Calculated properties

1. α-cristobalite SiO₂(101) with 4.9 Q³ silanols/nm², C atom (in C4H10AlO3; bonded to 2 H, C and Al) of the adsorbed product of the step O-AlEt2* + O3 → O-AlEt(OOOEt)* (earlier: AlEt3 monomer binds at O-H and loses Et as C2H6), coverage 0.61 × 10¹⁴ cm⁻²: r²SCAN ΔSCF on r²SCAN+rVV10 geometries (remark: its lab check passed, but had no case like this; the product may have lower forms) C 1s binding energy (referenced to the vacuum level of the adsorbate-free surface, calibrated to one measured line) 288.94 eV